| crystal | space group | functional | d_min(Nb–first shell) [Å] | first-shell Nb bond distance (max.) [Å] |
|---|---|---|---|---|
| ordered Ta₀.₇₅Nb₀.₂₅C | C2/m | DFT (r2SCAN) | 2.250 | 2.251 |
| Ti₅Nb₂NiSi₈ | Pm | DFT (PBEsol) | 2.508 | 2.749 |
| ordered Hf₀.₅Zr₀.₅Ta₁.₅Nb₀.₅C₃ | Cm | DFT (r2SCAN) | 2.227 | 2.290 |
| YNbO4 | P21/c | DFT (PBE) | 1.948 | 2.066 |
| ordered Ta₀.₈₇₅Nb₀.₁₂₅C | C2/m | DFT (PBE) | 2.250 | 2.253 |
| TaNbVN₃ | Pm | DFT (r2SCAN) | 2.157 | 2.216 |
| Ta3Nb3Br16 | Cm | PBE+D3(BJ) | 2.567 | 2.854 |
| ZrNbNi₂ | Pm | DFT (r2SCAN) | 2.603 | 2.773 |
| ordered Ta₁.₅Nb₀.₅O₅ | Cm | DFT (PBEsol) | 1.875 | 2.247 |
| ordered HfTa₁.₅Nb₀.₅C₃ | Pm | DFT (r2SCAN) | 2.247 | 2.266 |
| HfTiNb2Si4 | Pm | DFT (r2SCAN) | 2.594 | 2.815 |
| Ta₂Nb₄CN₂ | C2 | DFT (r2SCAN) | 2.169 | 2.178 |